At the DFT-r2SCAN level, Fe2IrPt9 [#123] shows a Fe 3d projected DOS at the Fermi level (states/eV per Fe atom) of 0.44, an Ir 5d projected DOS at the Fermi level (states/eV per Ir atom) of 1.58 and a Pt 5d projected DOS at the Fermi level (states/eV per Pt atom) of 0.87.

According to DFT-r2SCAN, Ni9GaSb2 [#123] (remark: metallic, and in good metals electrons carry most of the heat) has a B/G of 2.21, a P-wave velocity VP of 5.67 km s⁻¹, a sound velocity vT (shear mode) of 3.01 km s⁻¹, an average acoustic velocity of 3.37 km s⁻¹, a Debye temperature θD of 437 K and a minimal lattice thermal conductivity (k_min) of 1.2 W m-1 K-1.